First-principles data

With MACE-MPA-0 (machine-learned potential), we obtain for Al$_2$In$_3$P$_5$ [R3m, No. 160] (ε$_{biax}$ = +2.4% in the (0001) plane) an energy relative to the unstrained structure of 13.51 meV/atom and an avg. in-plane stress (+ = tension) of 3.608 GPa.
With PET-OMAD-S (machine-learned potential), we obtain for Al$_2$Ba$_3$Si$_2$ [Immm, No. 71] (ε$_{biax}$ = +1% in the (001) plane) an energy relative to the unstrained structure of 1.381 meV/atom and an avg. in-plane stress (+ = tension) of 0.691 GPa.
With PET-OMAD-S (machine-learned potential), we obtain for PbHgO$_3$ [R32, No. 155] (ε$_{biax}$ = +1% in the (0001) plane) an energy relative to the unstrained structure of 1.951 meV/atom and an avg. in-plane stress (+ = tension) of 2.193 GPa.
Calculations on Al$_2$AsP [P-4m2, No. 115] (-1% strain applied along the [110] axis) with PBE+D3(BJ) (remark: doubtful: it includes the strain energy of another functional's geometry) yield an energy relative to the unstrained structure of -0.590 meV/atom.
With DFT-PBEsol, we obtain for tetragonal Ru$_2$Si$_3$ (-4.5% strain applied along the [001] axis) (remark: doubtful) an energy relative to the unstrained structure of 25.43 meV/atom.
With GFN1-xTB (tight binding), we obtain for Ga$_3$P$_2$As [Imm2, No. 44] (-2.4% strain applied along the [001] axis) an energy relative to the unstrained structure of 2.712 meV/atom and a uniaxial stress (+ tensile, − compressive) of -1.535 GPa.
Calculations on La3Ir8Ag [R3m] (+1.5% biaxial strain in the (0001) plane, other dimensions held) with PET-MAD-S 1.6 (machine-learned potential) yield an energy relative to the unstrained structure of 9.627 meV/atom and an avg. in-plane stress (+ = tension) of 5.305 GPa.
With PET-OMat-S (machine-learned potential), we obtain for CuAuLi$_4$Sb$_2$ [R3m, No. 160] (ε$_{biax}$ = +3% in the (0001) plane, all other strains zero) an energy relative to the unstrained structure of 11.84 meV/atom and an avg. in-plane stress (+ = tension) of 3.424 GPa.
Calculations on ZnMg$_3$O$_4$ [R-3m, No. 166] (ε$_{biax}$ = -3% in the (0001) plane, all other strains zero) with SevenNet-0+D3(BJ) (machine-learned potential) yield an energy relative to the unstrained structure of 22.65 meV/atom and an avg. in-plane stress (+ = tension) of -14.09 GPa.
With SevenNet-0 (machine-learned potential), we obtain for Zn$_2$MgO$_3$ [Cmc2$_1$, No. 36] (-3% strain applied along the [010] axis) an energy relative to the unstrained structure of 3.896 meV/atom and a uniaxial stress (+ tensile, − compressive) of -3.268 GPa.
With DFT (r2SCAN), we obtain for a 2D form of Ti$_2$Hf$_2$S$_4$TeSe$_3$ (uniaxially strained by -1.5% along a shortest lattice vector) an energy relative to the unstrained structure of 2.046 meV/atom and a 2D uniaxial stress σ (positive in tension) of -1.082 N/m.
With rev-vdW-DF2, we obtain for SnCuO$_2$ [P4mm, No. 99] (ε$_{biax}$ = -1.5% in the (001) plane) an energy relative to the unstrained structure of 3.332 meV/atom and an avg. in-plane stress (+ = tension) of -2.078 GPa.
Calculations on Ti$_2$Pb$_4$Sb$_2$O$_{13}$ [Imm2, No. 44] (ε$_{biax}$ = +1.5% in the (100) plane) with DFT-PBE yield an energy relative to the unstrained structure of 4.097 meV/atom and an avg. in-plane stress (+ = tension) of 3.281 GPa.
With PET-OMAD-S (machine-learned potential), we obtain for a sheet of SnPbSSe (+2.25% biaxial strain in its plane) an energy relative to the unstrained structure of 9.898 meV/atom and a mean in-plane 2D stress (positive = tensile) of 1.512 N/m.
Calculations on AlIn$_3$N$_4$ [C2/m, No. 12] (-1% strain applied along the [010] axis) with DFT-PBE yield an energy relative to the unstrained structure of 1.105 meV/atom and a uniaxial stress (+ tensile, − compressive) of -2.844 GPa.
With PET-OMAD-S (machine-learned potential), we obtain for PdPtW [Imm2, No. 44] (ε$_{biax}$ = -3.6% in the (001) plane) an energy relative to the unstrained structure of 69.58 meV/atom and an avg. in-plane stress (+ = tension) of -21.82 GPa.
Calculations on GeS [R3m] (-3% biaxial strain in the (0001) plane) with MACE-MPA-0 (machine-learned potential) (remark: doubtful: it relaxed to a cell whose proportions differ from the given one's by over 8%) yield an energy relative to the unstrained structure of 6.751 meV/atom and an avg. in-plane stress (+ = tension) of -1.614 GPa.
With GFN1-xTB (tight binding), we obtain for Bi3SbTe6 [Pm] (+3% biaxial strain in the (001) plane) an energy relative to the unstrained structure of 9.772 meV/atom and an avg. in-plane stress (+ = tension) of 1.703 GPa.
With GFN1-xTB (tight binding), we obtain for wurtzite AlAs (ε$_{biax}$ = -3% in the (0001) plane) an energy relative to the unstrained structure of 18.07 meV/atom and an avg. in-plane stress (+ = tension) of -4.668 GPa.
With MACE-MPA-0 (machine-learned potential), we obtain for NbV$_2$TiO$_8$ [C2/m, No. 12] (ε$_{biax}$ = +0.8% in the (010) plane) an energy relative to the unstrained structure of 1.074 meV/atom and an avg. in-plane stress (+ = tension) of 1.928 GPa.
With DFT (LDA), we obtain for a 2D form of SnTiSe$_4$ (biaxial strain ε$_∥$ = +4.8%) an energy relative to the unstrained structure of 41.43 meV/atom and a mean in-plane 2D stress (positive = tensile) of 3.154 N/m.
Calculations on GeSiO$_4$ [P2$_1$, No. 4] (ε$_{biax}$ = +1.5% in the (001) plane) with PET-MAD-S 1.6 (machine-learned potential) yield an energy relative to the unstrained structure of 1.059 meV/atom and an avg. in-plane stress (+ = tension) of 0.760 GPa.
With MACE-MPA-0 (machine-learned potential), we obtain for SiGe$_7$ [Pmm2, No. 25] (ε$_{biax}$ = +0.5% in the (001) plane) an energy relative to the unstrained structure of 0.594 meV/atom and an avg. in-plane stress (+ = tension) of 0.814 GPa.
Calculations on Cd$_2$PI [R3m, No. 160] (ε$_{biax}$ = +1.5% in the (0001) plane, all other strains zero) with PBE+D3(BJ) yield an energy relative to the unstrained structure of 4.499 meV/atom and an avg. in-plane stress (+ = tension) of 1.460 GPa.
With rigid-ion Morse (force field), we obtain for TiZrO$_4$ [I-4m2, No. 119] (+0.5% strain applied along the [110] axis) an energy relative to the unstrained structure of 0.193 meV/atom and a uniaxial stress (+ tensile, − compressive) of 0.964 GPa.
With PET-OMat-S (machine-learned potential), we obtain for Ta7TiC8 [Pmmm] (+1.6% biaxial strain in the (001) plane, other dimensions held) an energy relative to the unstrained structure of 12.37 meV/atom and an avg. in-plane stress (+ = tension) of 10.69 GPa.
Calculations on TiWO5 [Pm] (-1% biaxial strain in the (001) plane) with PET-OMat-S (machine-learned potential) yield an energy relative to the unstrained structure of 3.678 meV/atom and an avg. in-plane stress (+ = tension) of -4.822 GPa.
With Stillinger-Weber (force field), we obtain for ZnCdSSe [P3m1, No. 156] (-2.4% [0001] uniaxial strain, lateral dimensions fixed) an energy relative to the unstrained structure of 5.403 meV/atom and a uniaxial stress (+ tensile, − compressive) of -3.090 GPa.
Calculations on Au$_3$Y$_3$Sb$_4$ [I-43d, No. 220] (ε$_{biax}$ = -2.4% in the (001) plane) with PET-MAD-S 1.6 (machine-learned potential) yield an energy relative to the unstrained structure of 12.96 meV/atom and an avg. in-plane stress (+ = tension) of -3.630 GPa.
Calculations on GaCsTe$_2$ [C2/c, No. 15] (ε$_{biax}$ = -1% in the (010) plane) with DFT-PBEsol yield an energy relative to the unstrained structure of 0.850 meV/atom and an avg. in-plane stress (+ = tension) of -0.300 GPa.
Calculations on Sn$_4$InAu$_3$ [P-3m1, No. 164] (ε$_{biax}$ = -0.75% in the (11-20) plane) with PET-MAD-S 1.6 (machine-learned potential) yield an energy relative to the unstrained structure of 0.458 meV/atom and an avg. in-plane stress (+ = tension) of -0.410 GPa.
With DFT-PBE, we obtain for InScAl$_6$N$_8$ [R-3m, No. 166] (ε$_{biax}$ = +1% in the (0001) plane) an energy relative to the unstrained structure of 3.247 meV/atom and an avg. in-plane stress (+ = tension) of 5.649 GPa.